Q: What does r2SCAN meta-GGA give for HfTiCu (I4mm)?
A: The formation energy is -0.12 eV/atom.